First-principles data

PBEsol run on CaLaAg (I4mm) finished: elastic constant C13 = 26.29 GPa, elastic constant C33 = 45.27 GPa, elastic constant C44 = 22.16 GPa, Poisson's ratio (Hill average) = 0.287, longitudinal speed of sound in a polycrystal = 3.215 km/s, transverse speed of sound in a polycrystal = 1.758 km/s
PBEsol run on V5Se4 (I4/m, No. 87), at a pressure of 12 GPa finished: volume = 14 Å³/atom